## C_i near the SiO<sub>2</sub>/4H-SiC(1-100) interface, 1.0 Å into the amorphous SiO2 from interface 1, bonded to 1 C + 1 O at charge +2, bonded to 1 O at charge -2
HSE06 results
remark: one site in one model; one charge is only metastable; includes a wider rearrangement of the stack; its rebonding leaves an atom further out short of a bond; this method missed its lab check; includes rebonding
optical transition level for charge +2 → +1 above E<sub>V</sub> of 4H-SiC: 2.99 eV
ionic relaxation energy in charge state +1 after a vertical transition from charge state +2: 3.17 eV
mass-weighted distortion ΔQ (+2/+1): 4.9 amu^½ Å